Simulation summary

crystal	system	functional	remark	result
W_Ga with an additional F near the a-SiO2/a-InGaZnO4 interface, model 2	2.5 Å from interface 1 on the amorphous InGaZnO4 side	HSE	one site in one model; includes a wider rearrangement of the stack; not checked against measurements	passivation reaction energy (negative if exothermic) exchanging atoms with F2 molecules (Fermi level at mid-gap of amorphous InGaZnO4) -2.31 eV; passivation reaction energy (negative if exothermic) from HF, releasing 1/2 H2 (Fermi level at mid-gap of amorphous InGaZnO4) 0.60 eV
V_O–2F complex near the interface of a-HfO2 on a-InGaZnO4	0.0 Å from interface 1 on the amorphous HfO2 side	r²SCAN	one site in one model; includes a wider rearrangement of the stack; a lower structure may be missing; not checked against measurements	passivation reaction energy (negative if exothermic) exchanging atoms with F2 molecules (Fermi level at mid-gap of amorphous InGaZnO4) -4.89 eV; passivation reaction energy (negative if exothermic) from 2 HF, releasing H2 (Fermi level at mid-gap of amorphous InGaZnO4) 0.74 eV